DFT results

Hf₆P₃S₂Se₄ (#12) / rev-vdW-DF2 / density of states within about 0.4 eV of the Fermi level 0.284 states/eV per atom
Ge₄HfPd₆ (#187), on the lattice of Ni6HfGe4 / PBEsol / density of states within about 0.4 eV of the Fermi level 0.339 states/eV per atom / shear modulus (Hill average) 89.53 GPa / Young's modulus (Hill average) 250.7 GPa / elastic constant C11 529.7 GPa / elastic constant C12 393.9 GPa / elastic constant C13 361.0 GPa
Bi₃La₆PSe₂ (#12) / PBEsol / density of states within about 0.4 eV of the Fermi level 0.397 states/eV per atom
Ag₂CrO₂ (#164), spins up-up-down / LDA+U+SOC / density of states within about 0.4 eV of the Fermi level 0.450 states/eV per atom / largest spin moment on one atom 2.726 μB / largest orbital moment on one atom, in size 0.058 μB
NbMo2Pt2Ga6 (Cm), on the lattice of NbMo2Pt2Al6 / optB88-vdW / density of states within about 0.4 eV of the Fermi level 0.602 states/eV per atom
Mg₃Pd₁₂W (#123), at 12 GPa / vdW-DF3-opt1 / density of states within about 0.4 eV of the Fermi level 0.696 states/eV per atom
Ba₃CaRu₂S₉ (#164) / r2SCAN / density of states within about 0.4 eV of the Fermi level 0.715 states/eV per atom
MnOs6Ga6 (Immm) / TM / density of states within about 0.4 eV of the Fermi level 0.922 states/eV per atom / spin polarisation near the Fermi level 4.46 % / largest spin moment on one atom 4.125 μB
Ga₅Ir₂ (#15), -3% uniaxial strain along [010], other dimensions held / HSE03 / density of states within about 0.4 eV of the Fermi level 0.147 states/eV per atom / energy relative to the unstrained cell 11.03 meV/atom / uniaxial stress, positive in tension -7.465 GPa
As₂B₃Ga₃N₄ (#38) / r2SCAN+rVV10 / density of states within about 0.4 eV of the Fermi level 0.144 states/eV per atom
MoPt₄Si₆W (#6), -3% biaxial strain in the (001) plane / optB88-vdW / density of states within about 0.4 eV of the Fermi level 0.226 states/eV per atom
CoNi₂Sn₈ (#2) / AM05 / density of states within about 0.4 eV of the Fermi level 0.491 states/eV per atom